Calculated properties

With harmonic transition-state theory on optB88-vdW//rev-vdW-DF2, we obtain for the dissociation step *CH₂CH → *CH₂ + *CH on the (110) facet of Mo (remark: the same calculation in rev-vdW-DF2 missed its lab check on barriers; the barrier may be far too high, as the path may not begin at the reactant's lowest pose; only an estimate, as no saddle converged) a log10 of the forward rate constant in s⁻¹ (200 °C) of 3.7, a log10 of the forward rate constant in s⁻¹ (300 °C) of 5.4, a log10 of the forward rate constant in s⁻¹ (400 °C) of 6.6 and a log10 of the backward rate constant in s⁻¹ (300 °C, per site at unit coverages) of 0.4. With harmonic transition-state theory on rev-vdW-DF2, we obtain for the reaction Ru(CH2CHCHCH2)(PhEt)* → Ru(CH2CHCHCH)(PhEt)* + H* on Ru(0001) precovered with 1.3 PhEt per nm² (1.59 nm² cell, PhEt: ethylbenzene) (remark: this method missed its lab check on clean surfaces' barriers; may be too fast, as any rise to the separated fragments isn't counted) a log10 of the forward rate constant in s⁻¹ (200 °C) of 11.4, a log10 of the forward rate constant in s⁻¹ (300 °C) of 11.5, a log10 of the forward rate constant in s⁻¹ (400 °C) of 11.7 and a log10 of the reaction probability per collision from the gas (300 °C, if the layer doesn't block it) of 0.0.